Crystal & System & Method & Remark & Stable charge with the Fermi level at the VBM of amorphous Si3N4 [e] & Stable charge with the Fermi level at the CBM of amorphous Si3N4 [e] \\
\hline
an N vacancy near the interface of amorphous Al2O3 on amorphous Si3N4 & 5.2 Å into the amorphous Si3N4 from interface 2, at a site bonded to 3 Si & r2SCAN meta-GGA & one site in one model; shallow levels aren't counted; the defect moves or rebonds away from this site; its rebonding leaves an atom further out short of a bond & 3 & -2 \\